Within LDA, In3Al2GaN6 (Cm) (remark: doubtful: it includes the strain energy of another functional's geometry) is found to have a mixing energy relative to InGaN$_2$ and InAlN$_2$ in the Cm structure of -2.791 meV atom⁻¹.